Computed values

GaN, N–Sn defect pair (N_i–Sn_Ga), lowest-energy configuration for each charge state by DD-r2SCAN (remark: the pair may not be bound; not checked against measurements) => relaxation volume in charge state +2 with the Fermi level at the valence band maximum 19.8 Å3, V_rel (q = +2, EF = CBM) 31.9 Å3, ∂E^f/∂ε_biax, (001) plane, tensile ε > 0, q = +2, EF = VBM -509 meV/%, strain derivative of the defect formation energy for uniaxial stress along [100] (tensile strain positive), charge state +2, EF at the VBM, minimum over defect orientations -197 meV/%, max. dE_f/dε over orientations (uniaxial stress ∥ [100], tensile ε > 0, q = +2, EF = E_VBM) -120 meV/%